Simulation summary

[r²SCAN+rVV10] GaMgAgSe3 (Cm, monoclinic): volume per atom = 25 Å³/atom
[the Wannier-Mott model (on r²SCAN's masses and permittivity)] CaBaGe (Pnma, orthorhombic) (remark: by the Wannier-Mott model): computed E_b of the optical-gap exciton = 0.02 eV
[QSGW with the vertex] KTaOCl4 (C2): E_g (QSGW with vertex corrections) = 5.98 eV, smallest direct gap in vertex-corrected quasiparticle self-consistent GW = 5.99 eV
[r²SCAN] Fe3Pt4Al (Pmmm): total magnetic moment per atom = 1.3 Bohr magnetons per atom
[HSE06] NiInO3 (Pnma): volume per atom = 10 Å³/atom
[HSE06] Na3AlH6 (P21/c): computed energy band gap = 4.0 eV
[r²SCAN] Zn7MgO8 (Cm, monoclinic): bulk modulus K = 146 GPa
[the RPA on formation and cohesion (on r²SCAN's orbitals)] wurtzite LiBr: E_coh (RPA) = 3.08 eV per atom, formation energy from exact exchange plus RPA correlation (EXX+RPA) = -1.79 eV per atom [expt.: LiBr (NaCl type, Fm-3m): cohesive energy 3.23 eV per atom, formation enthalpy -83.9 kcal/mol (298 K)]
[spin-polarised G0W0 from HSE06 (with r²SCAN+U's spin-orbit coupling added)] V3K3O8 (P-3m1, trigonal): CBM spin splitting (G0W0+SOC, HSE06 starting point) = 0.00 eV, G0W0(HSE06) quasiparticle gap including SOC = 3.37 eV, offset of the lowest unoccupied d level above the conduction band edge from HSE06-based G₀W₀ including spin-orbit coupling = 0.00 eV
[r²SCAN+rVV10] CuAu-type GaInAs2: E_f = -0.4 eV per atom
[r²SCAN] Pt6FeMg (P4/mmm, tetragonal): density ρ = 17.41 g/cm³, energy relative to competing phases = -6 meV/atom, cohesive energy = 5.53 eV per atom, total DOS at the Fermi energy = 0.75 per eV per atom
[r²SCAN] RhMgGe2 (Cmcm, orthorhombic), (111) surface: γ_surf = 1.0 J/m^2
[HSE06] Hg3MgS4 (P-43m, cubic): computed lowest direct bandgap = 1.37 eV, computed band gap in the presence of spin-orbit coupling = 1.36 eV
[HSE06] ludwigite (Mg2FeO5B): computed lowest direct bandgap = 3.41 eV, density ρ = 3.79 g/cm³, energy relative to competing phases = 4 meV/atom [expt.: density 3.6 g/cm³ (ludwigite)]
[r²SCAN] NiBaH3 (P63/mmc, hexagonal): density ρ = 5.26 g/cm³, energy relative to competing phases = 46 meV/atom, cohesive energy = 3.16 eV per atom, total DOS at the Fermi energy = 0.30 per eV per atom
[r²SCAN] SnPd3Mn2 (C2/m, monoclinic), (11-2) surface: workfunction = 4.1 eV
[r²SCAN] epsilon-NbN: total magnetic moment per atom = 0.0 Bohr magnetons per atom
[r²SCAN] Ti3Ca2O8 (C2/m, monoclinic): shear modulus μ = 58 GPa, elastic modulus = 153 GPa
[r²SCAN] chalcopyrite SnBeP2: E_f = -0.3 eV per atom
[r²SCAN+rVV10] PbPo (Fm-3m), (331) surface: γ_surf = 0.5 J/m^2
[r²SCAN+U] CrMnF5 (C2/c, monoclinic) (remark: the magnetic order is undecided): max. atomic moment = 4.18 μB, magnetic polarization J = 1.03 T, E(lowest non-FM order) − E(FM) = 0.0 meV per magnetic atom
[PBEsol+DMFT at 600 K] Fe9O10 (P-1, triclinic): smaller of the magnetic-ion shares of the valence and conduction band edge states in DMFT, taken as 0 when no gap exists or a wide band sets it = 85 %
[r²SCAN] Ca3MgSi2O8 (P21/c): computed energy band gap = 5.8 eV
[r²SCAN] Ti6Si2B (P-62m, hexagonal): total magnetic moment per atom = 0.0 Bohr magnetons per atom